Simulation summary

According to r2SCAN+U, a MnZnSi2O6(110) slab (P21/c, monoclinic) has a surface energy per unit area of 0.91 J m⁻². At the r²SCAN level, a Zr3Zn2O8(0001) slab (P63mc, hexagonal) (remark: may be polar) shows a surface energy per unit area of 0.59 J m⁻². According to r²SCAN, a W2CuTmO8(111) slab (P2/c, monoclinic) has a surface energy per unit area of 0.69 J m⁻². According to r²SCAN, the (100) surface of VGe (P213) has a surface energy per unit area of 1.68 J m⁻². At the r2SCAN+U level, an orthorhombic FeLaO3(100) slab (Pnma, orthorhombic) shows a surface energy per unit area of 1.21 J m⁻². According to r²SCAN, a Nb5Ba2O9(100) slab (P4/mmm, tetragonal) has a surface energy per unit area of 1.33 J m⁻². At the r2SCAN+rVV10 level, a BaIBr(210) slab (Pnma, orthorhombic) shows a surface energy per unit area of 0.37 J m⁻². At the r²SCAN level, a FeMn5(10-11) slab (P-3m1, trigonal) shows a surface energy per unit area of 1.87 J m⁻². At the r2SCAN+rVV10 level, the (11-20) surface of NiAuBi2 (P-3m1) (no spin) shows a surface energy per unit area of 0.87 J m⁻². According to r²SCAN, a GaBaGe(10-13) slab (P63/mmc, hexagonal) has a surface energy per unit area of 0.61 J m⁻². At the r²SCAN level, a Co3O4(210) slab (Fd-3m, cubic) shows a surface energy per unit area of 2.36 J m⁻². At the r²SCAN level, an AgCu2La2(110) slab (P4/mbm, tetragonal) shows a surface energy per unit area of 0.98 J m⁻². At the r²SCAN level, an In2Au5Pd5(31-3) slab (C2/m, monoclinic) shows a surface energy per unit area of 1.06 J m⁻². At the r2SCAN+rVV10 level, a Bi4Au2K(110) slab (P42/mnm, tetragonal) shows a surface energy per unit area of 0.47 J m⁻². At the r2SCAN+rVV10 level, a SmTl9Te6(114) slab (I4/m, tetragonal) (remark: perhaps lowered by a distortion) shows a surface energy per unit area of 0.35 J m⁻². At the r2SCAN+rVV10 level, an AlLiS2(110) slab (Pna21, orthorhombic) shows a surface energy per unit area of 0.77 J m⁻². At the r²SCAN level, a tetragonal Mn2B(332) slab shows a surface energy per unit area of 2.61 J m⁻². According to r²SCAN, the (109) surface of Nb2W3Mo4 (I4/mmm) has a surface energy per unit area of 3.10 J m⁻². At the r²SCAN level, a NiZrBC(111) slab (P4/nmm, tetragonal) (spin polarisation off) shows a surface energy per unit area of 1.90 J m⁻². At the r²SCAN level, the (21-31) surface of Ca2RhZn3 (R-3m) shows a surface energy per unit area of 0.88 J m⁻². At the r²SCAN level, a Cu2Ba2O3(111) slab (C2/m, monoclinic) shows a surface energy per unit area of 0.39 J m⁻². According to r²SCAN, an Al2Pd13(1-21) slab (P-1, triclinic) has a surface energy per unit area of 1.51 J m⁻². At the r²SCAN level, an Al8Fe4Sm(101) slab (I4/mmm, tetragonal) shows a surface energy per unit area of 1.80 J m⁻². At the r²SCAN level, the (101) surface of CaCuSn3 (I4mm) shows a surface energy per unit area of 0.49 J m⁻². At the r²SCAN level, a Cd11HgMg4Te16(110) slab (I-42m, tetragonal) shows a surface energy per unit area of 0.28 J m⁻². According to r²SCAN, a Zr2O(0001) slab (P312, trigonal) has a surface energy per unit area of 1.67 J m⁻². According to r²SCAN, a cubic V2AlO4(103) slab has a surface energy per unit area of 1.94 J m⁻². According to r2SCAN+rVV10, the (11-21) surface of Ag5Ga (P-62m) has a surface energy per unit area of 1.21 J m⁻². According to r2SCAN+rVV10, the (100) surface of GeSiS4 (I-4) has a surface energy per unit area of 0.62 J m⁻². According to GGA-PBEsol, an AlPdLi2(100) slab (F-43m, cubic) has a surface energy per unit area of 1.17 J m⁻². According to r²SCAN, a GaIn15Ag16Se16S16(100) slab (C2, monoclinic) (remark: perhaps lowered by a distortion) has a surface energy per unit area of 0.53 J m⁻². According to LDA, a C15 V2Ta(211) slab has a surface energy per unit area of 3.18 J m⁻².